DFT results

compound & symmetry & system & functional & remark & result \\
\hline
Ag$_{3}$Ga$_{2}$ intermetallic & #148 & (0001) surface plane, 10.7 Å slab & r²SCAN+SOC & doubtful: it includes the strain energy of another functional's geometry & surface energy σ 0.59 J m-2 \\
RhAsS & Pmn21 & - & r2SCAN & - & volume per atom 16.8 Å^3/atom \\
InGa2AlO6 & C2/c & (110) surface, 13.0 Å film & PBEsol+D3 & - & ionization energy 6.72 eV \\
MgC$_{2}$ (magnesium acetylide) & #136 & $\mathrm{Te_{Mg}}$ defect, 1/8 substitution & PBEsol & - & substitutional energy 4.80 eV \\
Ba$_{2}$Cu$_{3}$Se$_{2}$O$_{2}$ & #139 & (100) surface plane, 4.0 Å slab & HSE06 & - & workfunction 4.89 eV \\
Co$_{2}$FeSi (cobalt iron silicide) & #225 & $\mathrm{Rh_{Co}}$ defect, 1/16 substitution & HSE06 & doubtful: it includes the strain energy of another functional's geometry & substitutional energy -0.61 eV \\
ScAg4 & I4/m & (110) surface, 13.8 Å film & r2SCAN & - & density of states within about 0.2 eV of the Fermi energy 0.533 states/eV per atom \\
AlNbO$_{4}$ (aluminum niobate) & #216 & $\mathrm{N_{O}}$ defect, 1/16 substitution & HSE06 & doubtful: differences from other cells or methods may come from unequal k-meshes, smearings or other settings & highest spin magnetic moment among all atomic sites 0.589 Bohr magnetons \\
Ir$_{2}$Zn$_{2}$B (iridium zinc boride) & #127 & neutral $\mathrm{v_{Ir}}$ defect, pure-element reservoirs, 40-atom supercell & SOGGA & doubtful: it includes the strain energy of another functional's geometry & ΔE$_{f}$ 1.92 eV \\
SnGeS$_{2}$Se$_{2}$ & #11 & 2D slab, layer count 2 & r2SCAN & - & EA 5.43 eV \\
YInAl$_{2}$N$_{4}$ (yttrium indium aluminum nitride) & #82 & neutral $\mathrm{H_{i}}$ defect, simulation box of 40 atoms & HSE06 & - & computed largest gap near E$_{F}$ 2.853 eV; computed energy of the lowest unoccupied state relative to the highest occupied state 0.000 eV \\
Y$_{5}$InSe$_{4}$ (yttrium indium selenide) & #87 & - & r²SCAN-L & - & density of states within about 0.4 eV of the Fermi energy 0.364 states/eV per atom \\